DFT results

NbCoCuIn (F-43m)
functional: MACE-MPA-0 (machine-learned potential)
remark: without LO-TO splitting
highest zone-center phonon frequency: 183 cm⁻¹

InS$_{2}$Te (R-3m)
functional: PBEsol
remark: without LO-TO splitting
highest zone-center phonon frequency: 323 cm⁻¹

GaMg$_{4}$Pt$_{2}$Si (P-6m2)
functional: MACE-MPA-0 (machine-learned potential)
remark: without LO-TO splitting
highest zone-center phonon frequency: 321 cm⁻¹

Ag2GeS2Se (Cmc21)
functional: PET-OMat-S (machine-learned potential)
remark: without LO-TO splitting
highest zone-center phonon frequency: 377 cm⁻¹

AuOP$_{2}$Y$_{2}$ (C2/m)
functional: PBEsol
remark: without LO-TO splitting
highest zone-center phonon frequency: 458 cm⁻¹

Ge$_{2}$MoTi$_{2}$ (P4/mbm)
functional: PBEsol
remark: without LO-TO splitting
highest zone-center phonon frequency: 341 cm⁻¹

Hf$_{2}$S$_{4}$Se$_{2}$Zr (C2)
functional: PET-MAD-S 1.6+D3(BJ) (machine-learned potential)
remark: without LO-TO splitting
highest zone-center phonon frequency: 310 cm⁻¹

Ge$_{3}$Si$_{2}$Sn (Cmc2$_{1}$)
functional: SevenNet-0 (machine-learned potential)
remark: without LO-TO splitting
highest zone-center phonon frequency: 335 cm⁻¹

NiRh$_{2}$Ta (I4/mmm)
functional: PBEsol
remark: without LO-TO splitting
highest zone-center phonon frequency: 213 cm⁻¹

Au$_{3}$Bi$_{3}$In$_{4}$ (P3m1)
functional: PET-MAD-S 1.6 (machine-learned potential)
remark: without LO-TO splitting
highest zone-center phonon frequency: 136 cm⁻¹

H$_{2}$ILa (R-3m)
functional: SevenNet-0+D3(BJ) (machine-learned potential)
remark: without LO-TO splitting
highest zone-center phonon frequency: 965 cm⁻¹

La$_{6}$O$_{2}$Sn$_{3}$ (I4/mmm)
functional: PBEsol
remark: without LO-TO splitting
highest zone-center phonon frequency: 286 cm⁻¹